Tl₂MnGeTe₄ [I-42m] by r2SCAN+rVV10 (remark: may be too low, without LO-TO splitting) => high-frequency edge of the phonon DOS 229 cm-1
Sc₅GeTe₄ [I4/m] by r²SCAN => high-frequency edge of the phonon DOS 257 cm-1, average phonon wavenumber 144 cm-1, ΘD from the first moment of the phonon DOS 277 K, widest phononic band gap 34 cm-1, zero-point energy 26.8 meV per atom, mass-specific isochoric heat capacity at 298 K 0.295 J/(g K)